## the 180° domain wall on (100) in tetragonal KNbO3, at -2% biaxial strain across the polar axis
LDA on r2SCAN+rVV10 geometries results
remark: not checked against measurements; the path didn't fully converge; may not be converged with the cell's length
energy barrier for domain-wall motion by one step, per unit area: 162.5 mJ/m²

## 180° domain wall on the (100) plane in tetragonal PbTiO₃, at -2% biaxial strain across the polar axis
LDA on r2SCAN+rVV10 geometries results
remark: not checked against measurements; may not be converged with the cell's length
energy barrier for domain-wall motion by one step, per unit area: 429.9 mJ/m²